Calculated properties

- hexagonal intermetallic YRuGa (P-6m2, No. 187): HSE12s+SOC density of states within about 0.2 eV of the Fermi level 0.535 states/eV per atom, mean Fermi velocity 5.841 10⁵ m/s
- ScZr3Sn2 (P-4m2): r²SCAN density of states within about 0.2 eV of the Fermi level 0.828 states/eV per atom, Drude plasma energy (mean over directions) 3.061 eV, Drude plasma energy (in the basal plane) 3.501 eV, Drude plasma energy (along c) 1.893 eV, resistivity times mean free path, ρλ (mean over directions) 17.30 10⁻¹⁶ Ω m², resistivity times mean free path, ρλ (in the basal plane) 13.57 10⁻¹⁶ Ω m²
- cubic silver phosphide Ag7P (Fm-3m, No. 225): MN15-L (remark: doubtful) density of states within about 0.2 eV of the Fermi level 0.271 states/eV per atom
- hcp Ag (P63/mmc), +0.75% shear strain between [11-20] and [0001]: WC density of states within about 0.2 eV of the Fermi level 0.284 states/eV per atom, mean Fermi velocity 13.35 10⁵ m/s
- monoclinic In2Al2N3Sb (Cm, No. 8): GGA-PBEsol density of states within about 0.2 eV of the Fermi level 0.193 states/eV per atom
- tetragonal Pd8TeS (P-4, No. 81), -0.8% biaxial strain in the (001) plane: r2SCAN+SOC density of states within about 0.2 eV of the Fermi level 0.456 states/eV per atom, energy relative to the unstrained cell 0.809 meV/atom, mean in-plane stress, positive in tension -0.975 GPa
- orthorhombic intermetallic Mg3Co2Cu (Cmmm, No. 65): HSE density of states within about 0.2 eV of the Fermi level 0.288 states/eV per atom, shear modulus (Hill average) 63.00 GPa, Young's modulus (Hill average) 154.2 GPa, Poisson's ratio (Hill average) 0.224, longitudinal speed of sound in a polycrystal 5.913 km/s, transverse speed of sound in a polycrystal 3.526 km/s
- tetragonal AlScCu2O2Te2 (P4mm, No. 99): PBEsol+SOC density of states within about 0.2 eV of the Fermi level 0.241 states/eV per atom
- tetragonal intermetallic Ti2Ta2Ru (I4/mmm, No. 139): rev-vdW-DF2 density of states within about 0.2 eV of the Fermi level 1.211 states/eV per atom
- tetragonal Ca2Sn2SiP (P4mm, No. 99), on the lattice of Ca2Sn2AsP: mBEEF density of states within about 0.2 eV of the Fermi level 0.361 states/eV per atom
- CsCl-type CoSi, -0.75% biaxial strain in the (001) plane: rSCAN (remark: doubtful: the average over energy may be far from the value at the Fermi level itself, and can even change the other way) density of states within about 0.2 eV of the Fermi level 0.490 states/eV per atom, mean Fermi velocity 2.942 10⁵ m/s, spin polarisation near the Fermi level -61.68 %
- tetragonal intermetallic TaAu (P4/nmm, No. 129), -1.2% uniaxial strain along [100]: GGA-PBEsol density of states within about 0.2 eV of the Fermi level 0.782 states/eV per atom, mean Fermi velocity 5.066 10⁵ m/s, uniaxial stress, positive in tension -2.634 GPa